Computed values

[GFN1-xTB (tight binding)] SiSn in P-6m2, (0001) biaxial strain, ε = +1%: volume = 27.5 Å³/atom